According to r2SCAN+rVV10, planar-constrained hexagonal h-ZnS with 8.33% of the cations replaced by Mg (stress-free, one quasi-random Zn44Mg4S48 cell) has a mean Bader net atomic charge on zinc of 1.00 e, a mean Bader net atomic charge on magnesium of 1.69 e and a mean Bader net atomic charge on sulfur of -1.06 e.